DFT results

We ran r2SCAN on NiAsP in P213 and found that its Ni 3d orbital occupancy per atom is 8.7, its mean energy of the filled nickel 3d states measured from the Fermi level is -2.86 eV, its As 4s orbital occupancy per atom is 1.7, its mean energy of the filled arsenic 4s states measured from the Fermi level is -11.04 eV, its As 4p orbital occupancy per atom is 3.4 and its mean energy of the filled arsenic 4p states measured from the Fermi level is -3.77 eV. We ran r2SCAN on In4La5Ge in P4/mmm and found that its La 5d orbital occupancy per atom is 2.2, its mean energy of the filled lanthanum 5d states measured from the Fermi level is -1.88 eV, its La 4f orbital occupancy per atom is 0.2, its mean energy of the filled lanthanum 4f states measured from the Fermi level is -1.07 eV, its In 5s orbital occupancy per atom is 1.2 and its mean energy of the filled indium 5s states measured from the Fermi level is -5.37 eV. We ran r2SCAN+rVV10 on IrTe6Cl3 in R-3c and found that its Ir 5d orbital occupancy per atom is 8.0, its centroid of the occupied Ir 5d PDOS (E_VBM = 0) is -2.59 eV, its Te 5s orbital occupancy per atom is 1.9, its centroid of the occupied Te 5s PDOS (E_VBM = 0) is -11.09 eV, its Te 5p orbital occupancy per atom is 3.8 and its centroid of the occupied Te 5p PDOS (E_VBM = 0) is -3.12 eV. When C2H5O3Re in P21/c is calculated with r2SCAN+rVV10, the O 2p orbital occupancy per atom is 4.6 and the centroid of the occupied O 2p PDOS (E_VBM = 0) is -2.00 eV. When Sr3MgNb2O9 in P-3m1 is calculated with r2SCAN, the Nb 4d orbital occupancy per atom is 2.6, the centroid of the occupied Nb 4d PDOS (E_VBM = 0) is -3.64 eV, the O 2p orbital occupancy per atom is 5.1 and the centroid of the occupied O 2p PDOS (E_VBM = 0) is -2.06 eV. When Ca2InGaTe5 in Cmc21 is calculated with r2SCAN+rVV10, the In 5s orbital occupancy per atom is 1.1, the centroid of the occupied In 5s PDOS (E_VBM = 0) is -5.71 eV, the In 5p orbital occupancy per atom is 1.7, the Ga 4s orbital occupancy per atom is 1.2, the centroid of the occupied Ga 4s PDOS (E_VBM = 0) is -6.93 eV and the Ga 4p orbital occupancy per atom is 1.9. We ran r2SCAN+rVV10 on BiTeI in P3m1 and found that its Bi 6s orbital occupancy per atom is 2.0, its centroid of the occupied Bi 6s PDOS (E_VBM = 0) is -10.46 eV, its Bi 6p orbital occupancy per atom is 2.5, its Te 5s orbital occupancy per atom is 1.9, its centroid of the occupied Te 5s PDOS (E_VBM = 0) is -10.36 eV and its Te 5p orbital occupancy per atom is 4.3. We ran r2SCAN on Ni2CuGa in Fm-3m and found that its Ga 4p orbital occupancy per atom is 2.7 and its mean energy of the filled gallium 4p states measured from the Fermi level is -4.21 eV. When Ir2NbTa in P4/mmm is calculated with r2SCAN, the Ta 5d orbital occupancy per atom is 3.9, the mean energy of the filled tantalum 5d states measured from the Fermi level is -3.02 eV, the Nb 4d orbital occupancy per atom is 4.2, the mean energy of the filled niobium 4d states measured from the Fermi level is -2.68 eV, the Ir 5d orbital occupancy per atom is 7.9 and the mean energy of the filled iridium 5d states measured from the Fermi level is -3.33 eV. We ran r2SCAN on Al2Cu2PdNiZr2 in P-4m2 and found that its Cu 3d orbital occupancy per atom is 9.7, its mean energy of the filled copper 3d states measured from the Fermi level is -3.41 eV, its Al 3p orbital occupancy per atom is 2.6 and its mean energy of the filled aluminum 3p states measured from the Fermi level is -3.02 eV. When HfTiFe4 in F-43m is calculated with r2SCAN, the Hf 5d orbital occupancy per atom is 3.2, the mean energy of the filled hafnium 5d states measured from the Fermi level is -2.50 eV, the Ti 3d orbital occupancy per atom is 2.9, the mean energy of the filled titanium 3d states measured from the Fermi level is -1.97 eV, the Fe 3d orbital occupancy per atom is 6.8 and the mean energy of the filled iron 3d states measured from the Fermi level is -2.62 eV. We ran r2SCAN on FeSeS in P21/c and found that its Fe 3d orbital occupancy per atom is 6.9, its centroid of the occupied Fe 3d PDOS (E_VBM = 0) is -1.43 eV, its Se 4p orbital occupancy per atom is 4.2, its centroid of the occupied Se 4p PDOS (E_VBM = 0) is -4.28 eV, its S 3p orbital occupancy per atom is 4.4 and its centroid of the occupied S 3p PDOS (E_VBM = 0) is -4.61 eV.